Simulation summary

A Fe atom occupying a Ga lattice site (next to 3 As and 1 P) in Ga3Al2P2As3 in C2, #5 (1 in every 9 substituted) was studied in DFT-PBEsol (remark: doubtful: the moment doesn't fit the electron count, so bands are partly filled on this k-mesh), where its total spin moment per cell equals 4.778 μB and its highest spin moment of any atom equals 3.200 μB.
K2FeC4O4 in Fddd, #70 was studied in DD-r2SCANH, where its calculated largest spacing between adjacent energy levels near the Fermi level equals 6.279 eV and its calculated energy gap between occupied and unoccupied states equals 6.279 eV.
Within DFT (LDA), Al6As5Sb in P3m1 is found to have a calculated largest spacing between adjacent energy levels near the Fermi level of 0.670 eV and a calculated energy gap between occupied and unoccupied states of 0.670 eV.
GaAlSe3 in C2/m, #12 was studied in HSEsol, where its calculated lowest direct bandgap equals 2.338 eV.
A neutral S vacancy (site 2 of 5) in Cd2Zn3S5 in Cm (30-atom cell) was studied in HISS, where its calculated largest spacing between adjacent energy levels near the Fermi level equals 2.833 eV and its calculated energy gap between occupied and unoccupied states equals 2.833 eV.
Within DFT-PBEsol, Cu10Sn5Te13I2 in Cm, #8 (middle dopant–dopant configuration) is found to have an E(pair) − E(isolated defects) of -0.502 eV.
The (100) surface of LaTeSe2O in P4/nmm (8.2 Å film) was studied in DFT-r2SCAN, where its surface formation energy equals 0.6 J m⁻².
Within DFT-HSE06, an isolated sheet of Ca2HgI4 in R-3m, #166 (thickness of 2 layers) is found to have a calculated lowest direct bandgap of 4.015 eV and a mh* (harmonic average over directions) of 2.598 m_e.
KRb2Tl3I6 in C2/m, #12 was studied in DFT-r2SCAN, where its bulk modulus K equals 14 GPa.
TaMoSe4 in Cm was studied in rVV10, where its density of states N(E) averaged over approximately EF ± 0.4 eV equals 0.351 states/eV per atom.
Within optPBE-vdW, a (10-10)-oriented Zr3O surface in R-3c, #167 (4.8 Å thick film) (remark: doubtful: it includes the strain energy of another functional's geometry) is found to have a surface formation energy of 1.8 J m⁻².
VWCo2Ge2 in Pmn21, #31 was studied in MACE-MPA-0 (machine-learned potential), where its bulk modulus K equals 220 GPa.